Computed values

Na3BaSr2BiSb2 in Amm2 by r2SCAN+rVV10 -> calculated minimum vertical band gap in the presence of SOC 0.97 eV
K2Li4SbAs in Pmm2 by r2SCAN meta-GGA -> calculated minimum vertical band gap in the presence of SOC 1.14 eV